Calculated properties

Si–Sn bond cleavage in SiH3-SnH3 (a cluster model of SiGeSn) by HF2⁻ in aqueous solution (3 extra explicit H2O, [etchant] = 1 M, associative pathway) was studied in PBE0-D3(BJ)/SMD//B3LYP-D4 (remark: this method missed its lab check; no saddle was found, so a constrained structure stands in for it), where its Gibbs energy of the second transition state relative to the separated reactants (Si-Sn breaks, 25 °C) equals 56.6 kJ/mol.

hydrolysis of the In–P bond in the InP cluster model In(OH)2(H2O)-PH2 by H2O in aqueous solution (hydrolysis in pure water, 3 additional explicit water molecules) was studied in PBE0-D3(BJ)/SMD//B3LYP-D4 (remark: this method missed its lab check; no saddle was found, so a constrained structure stands in for it; includes the metal's uptake of water; the metal may hold too few waters), where its Gibbs energy of the second transition state relative to the separated reactants (In-P breaks, 25 °C) equals 100.5 kJ/mol.

Within ωB97M-V/C-PCM//B3LYP-D4, F⁻-induced Si–Ge bond scission in the SiGe model cluster SiH(SiH3)2-GeH3 in water (3 extra explicit H2O, [etchant] = 1 M, associative pathway) (remark: this method missed its lab check; no saddle was found, so a constrained structure stands in for it) is found to have a Gibbs energy of the second transition state relative to the separated reactants (Si-Ge breaks, 25 °C) of 87.0 kJ/mol.

Within ωB97M-V/SMD//B3LYP-D4, the acid hydrolysis of the Si–C bond in Si(CH2SiH3)2(OH)-CH2SiH3 (a cluster model of SiC or SiCO) by H3O⁺ in aqueous solution (explicit solvation by 3 extra waters, 1 molar etchant, dissociative channel) (remark: this method missed its lab check; in ωB97M-V/SMD it lies below a neighboring minimum, so is no barrier from that side; probably too high, as the hydronium must stay beside the bond) is found to have a Gibbs energy of the second transition state relative to the separated reactants (Si-C breaks and H transfer, 25 °C) of 127.9 kJ/mol and a Gibbs energy of the third transition state relative to the separated reactants (H transfer, 25 °C) of 115.8 kJ/mol.

the aqueous cleavage of the Ga-O bond of Ga(OH)2(H2O)-OZn(OH)(H2O)2 (a cluster model of an oxide of In, Ga, Zn or Sn, such as IGZO or ITO) by oxalic acid (microsolvated by 3 extra waters, 1 mol/L etchant, metal binds the entering ligand first) was studied in ωB97M-V/C-PCM//B3LYP-D4 (remark: this method missed its lab check; no saddle was found, so a constrained structure stands in for it; includes the metal's uptake of water; the metal may hold too few waters; forms with a further bridge, which can be much lower, were left out), where its Gibbs energy of the second transition state relative to the separated reactants (Ga-O forms, 25 °C) equals -24.9 kJ/mol and its Gibbs energy of the fourth transition state relative to the separated reactants (Ga-O breaks, 25 °C) equals -27.5 kJ/mol.

the aqueous cleavage of the Si-O bond of SiF2-O in the ring SiF2O(SiH2O)3 (a cluster model of SiO2) by HF with H3O⁺ (3 more waters included explicitly, 1 mol dm⁻³ etchant with its components already associated, proceeds associatively) was studied in r2SCAN-D4/SMD//B3LYP-D4 (remark: this method missed its lab check; in ωB97M-V/SMD it lies below a neighboring minimum, so is no barrier from that side), where its Gibbs energy of the second transition state relative to the separated reactants (H transfer, 25 °C) equals 43.2 kJ/mol and its Gibbs energy of the third transition state relative to the separated reactants (Si-O breaks, 25 °C) equals 48.7 kJ/mol.

the hydrolysis of the Ge–F bond of Ge(OH)3-F in water (3 additional explicit water molecules, pure water, associative mechanism) was studied in DLPNO-CCSD(T)/CBS//B3LYP-D4 plus ωB97M-V/SMD solvation (remark: this method missed its lab check; in ωB97M-V/SMD it lies below a neighboring minimum, so is no barrier from that side), where its Gibbs energy of the second transition state relative to the separated reactants (H transfer, 25 °C) equals 28.6 kJ/mol.

Within r2SCAN-D4/SMD//B3LYP-D4, the aqueous cleavage of the Si-O bond of SiF3-OB(OH)3⁻ (a cluster model of borosilicate glass) by water (3 additional explicit water molecules, pure water, associative mechanism) (remark: this method missed its lab check; in ωB97M-V/SMD it lies below a neighboring minimum, so is no barrier from that side) is found to have a Gibbs energy of the second transition state relative to the separated reactants (H transfer, 25 °C) of 6.4 kJ/mol.

the aqueous cleavage of the Si-N bond of Si(NH2)2F-NHSiH3 (a cluster model of silicon nitride) by HF2⁻ (6 further explicit waters, etchant at 1 mol/L, associative path) was studied in PBE0-D3(BJ)/SMD//B3LYP-D4 (remark: this method missed its lab check; in ωB97M-V/SMD it lies below a neighboring minimum, so is no barrier from that side), where its Gibbs energy of the second transition state relative to the separated reactants (2 H transfers, 25 °C) equals 3.8 kJ/mol.

Si–O bond cleavage in Si(OH)2F-OSiH3 (a cluster model of SiO2) by H2PO4⁻ in aqueous solution (3 extra explicit H2O, [etchant] = 1 M, associative pathway) was studied in ωB97M-V/C-PCM//B3LYP-D4 (remark: this method missed its lab check; in ωB97M-V/SMD it lies below a neighboring minimum, so is no barrier from that side), where its Gibbs energy of the second transition state relative to the separated reactants (H transfer, 25 °C) equals 32.1 kJ/mol.

F⁻-induced In–O bond scission in the In2O3 model cluster In(OH)F(H2O)-OIn(OH)2(H2O) in water (microsolvated by 3 extra waters, 1 mol/L etchant, metal binds the entering ligand first) was studied in r2SCAN-D4/SMD//B3LYP-D4 (remark: this method missed its lab check; in ωB97M-V/SMD it lies below a neighboring minimum, so is no barrier from that side; includes the metal's uptake of water; the metal may hold too few waters; forms with a further bridge, which can be much lower, were left out), where its Gibbs energy of the second transition state relative to the separated reactants (In-O breaks, 25 °C) equals -30.7 kJ/mol.

Within PBE0-D3(BJ)/SMD//B3LYP-D4, aqueous-phase HF attack cleaving the B–O linkage of a B(OH)F-OSi(OH)3 cluster representing borosilicate glass (3 extra explicit H2O, [etchant] = 1 M, associative pathway) (remark: this method missed its lab check; in ωB97M-V/SMD it lies below a neighboring minimum, so is no barrier from that side) is found to have a Gibbs energy of the second transition state relative to the separated reactants (H transfer, 25 °C) of 6.3 kJ/mol.

Si–O bond scission in Si(OH)2F-OSiH3, a molecular model of SiO2, via acidic hydrolysis with H3O⁺ in water (2 extra explicit H2O, [etchant] = 1 M, associative pathway) was studied in LC-ωPBE-D3(BJ)/SMD//B3LYP-D4 (remark: this method missed its lab check; in ωB97M-V/SMD it lies below a neighboring minimum, so is no barrier from that side; the vibrations don't confirm a saddle; probably too high, as the hydronium must stay beside the bond), where its Gibbs energy of the second transition state relative to the separated reactants (H transfer, 25 °C) equals 71.6 kJ/mol.

the Si-C hydrolysis step in acidic wet etching of low-k OSG (modeled by the Si(CH3)2(OH)-CH3 cluster) with aqueous H3O⁺ (explicit solvation by 3 extra waters, 1 molar etchant, dissociative channel) was studied in DLPNO-CCSD(T)/CBS//B3LYP-D4 plus ωB97M-V/SMD solvation (remark: this method missed its lab check; in ωB97M-V/SMD it lies below a neighboring minimum, so is no barrier from that side; probably too high, as the hydronium must stay beside the bond), where its Gibbs energy of the second transition state relative to the separated reactants (H transfer, 25 °C) equals 119.4 kJ/mol.

Within PBE0-D3(BJ)/SMD//B3LYP-D4, the aqueous cleavage of the Si-N bond of Si(OPO(OH)2)(OH)2-NHSiH3 (a cluster model of nitride in phosphoric acid) by water (helped by H3PO4) (3 extra explicit H2O, [etchant] = 1 M, associative pathway) (remark: this method missed its lab check; in ωB97M-V/SMD it lies below a neighboring minimum, so is no barrier from that side) is found to have a Gibbs energy of the second transition state relative to the separated reactants (H transfer, 25 °C) of -15.2 kJ/mol.

the Ge–H oxidation reaction of Ge(GeH3)2F-H (a model cluster for germanium) with the HO2⁻ ion in aqueous solution (stepwise oxidation mechanism, 3 additional explicit waters, etchant concentration 1 mol/L) was studied in ωB97M-V/C-PCM//B3LYP-D4 (remark: this method missed its lab check; probably too high, as this functional overestimates saddles with a long O-O bond), where its Gibbs energy of the second transition state relative to the separated reactants (H-O forms, Ge-H breaks, O-O breaks and H transfer, 25 °C) equals 100.7 kJ/mol.